We ran r2SCAN+rVV10 on an Au(111)/Ta₂Ni(101) stack, coincidence cell 2 and found that its interface separation energy is 3.94 J/m2, its closest atomic contact across the interface is 2.46 Å and its contact potential difference Φ(Au) − Φ(Ta₂Ni) is 0.952 eV.